DFT results

[SCAN+rVV10] SiO2 (I-42d), +3% uniaxial strain along [110]: ΔE vs. the undeformed cell = 1.781 meV atom⁻¹, applied uniaxial stress (σ > 0 for tension) = 1.513 GPa